Computed values

elemental silicon, complex formed by a substitutional Au dopant and a vanadium interstitial, charge +2, spin 1, about C2v symmetry, nucleus: Si with 4 Si at 2.35 to 2.42 Å and 1 V at 2.77 Å, 2.77 Å from the atom with the most spin, mean of 4 alike | PBEsol on HSE06 geometries (remark: the isotropic part lacks core polarization) | A_iso(²⁹Si) -1.77 MHz | axial spin-dipolar term b of the ²⁹Si A-tensor (A∥ = a_iso + 2b) -3.77 MHz
4H-SiC [P63mc], S on C's site next to vanadium (V, which isn't a vacancy) on Si's site, 4H polytype, charge +2, spin 1/2, on the quasi-cubic site of C and the quasi-cubic site of Si, about Cs symmetry, nucleus: Si with 4 C at 1.87 to 1.90 Å, 3.19 Å from the atom with the most spin, mean of 2 alike | DD-PBE0 on HSE06 geometries (remark: the isotropic part lacks core polarization) | A_iso(²⁹Si) -7.26 MHz | axial spin-dipolar term b of the ²⁹Si A-tensor (A∥ = a_iso + 2b) -0.57 MHz